| Crystal | System | Method | Bader charge of the reacting Si atom at the transition state [e] | Bader charge of the reacting C atom at the transition state [e] |
|---|---|---|---|---|
| SiO2(101) surface (α-cristobalite) bearing 4.9 OH/nm² as single silanols | reaction O-SiMe2Cl* + O3 → O-SiMeCl(OOOMe)* (oxidant's insertion; following O-H* + SiMe2Cl2 → O-SiMe2Cl* + HCl; the grafted Si is bonded to one O of the surface), 1.63 nm² cell | r2SCAN+rVV10 | 3.03 | -0.44 |